1. tetragonal O$_{4}$SiZr (I4$_{1}$/amd), P–vacancy defect pair (P$_\text{Si}$–V$_\text{Zr}$), charge 0, spin 1/2, about C1 symmetry, nucleus: Zr with 8 O at 2.12 to 2.28 Å, 4.22 Å from the atom with the most spin: DD-PBE0 on HSE06 geometries (remark: this charge is never the stable one) ⁹¹Zr nuclear quadrupole coupling constant (NQCC) 13.4 MHz, ∫(ρ↑ − ρ↓) dV over the atom's Voronoi cell 0.000 electrons
2. amorphous Ga-Zn oxide (Ga:Zn = 1:5), Zn atom (bonded to 4 O; 3.42 Å from the defect) at an O vacancy holding two H (charge +2; as one H on metal and a hydroxyl; the missing O was bonded to 2 Ga and 1 Zn; nearest metals Ga at 1.7 Å, Zn at 2.0 Å, Ga at 2.9 Å, Zn at 3.0 Å and Ga at 3.3 Å): HSE06 on r²SCAN geometries (remark: such values missed their lab check; a learned potential made the glass; the sign means little, as η is near 1) C_Q (e²qQ/h) of ⁶⁷Zn 21.7 MHz